Simulation summary

Formula & Symmetry & Case & Method & Minimum optical phonon frequency ω$_{min}$ at the Γ point (imaginary modes negative) [cm-1] \\
\hline
ordered Mg$_{0.5}$Zn$_{0.5}$O & P3m1, No. 156 & under biaxial strain of +3% in the (11-20) plane & rigid-ion Morse (force field) & 121.6 \\
Pt$_{7}$Au & Fm-3m, No. 225 & - & PET-OMAD-S (machine-learned potential) & 87.05 \\